At the r2SCAN meta-GGA level, K$_{7}$Cu$_{3}$O$_{8}$ in P-1, #2 shows an energy offset between the first and second valence bands of 0.03 eV. At the r2SCAN meta-GGA level, TlVO2(SO4)·3H2O in P21 shows an energy offset between the first and second valence bands of 0.00 eV. At the r2SCAN meta-GGA level, calcium fluosilicate in Fm-3m, #225 shows an energy offset between the first and second valence bands of 0.00 eV. According to r2SCAN+rVV10, BaAg2Se2 in Pnma has an energy offset between the first and second valence bands of 0.13 eV. According to r2SCAN meta-GGA, CaBi$_{2}$O$_{6}$ in P-31m, #162 has an energy offset between the first and second valence bands of 0.10 eV. According to r2SCAN+rVV10, CsRb$_{2}$Sb$_{2}$Cl$_{9}$ in P-3m1, #164 has an energy offset between the first and second valence bands of 2.05 eV. At the r2SCAN meta-GGA level, CsRbAl2F8 in R-3 shows an energy offset between the first and second valence bands of 0.00 eV. At the r2SCAN meta-GGA level, TlAs$_{2}$O$_{6}$ in P-31m, #162 shows an energy offset between the first and second valence bands of 0.66 eV.